formula, space group, method, fraction of the positive contribution to thermal expansion canceled by modes with negative Grüneisen parameters at 300 K (r2SCAN) [%], direction-averaged CLTE at 300 K (full QHA with r2SCAN) [×10⁻⁶ K⁻¹]
orthorhombic ScSbO₄, #30, DFT (r2SCAN), 5, 4.3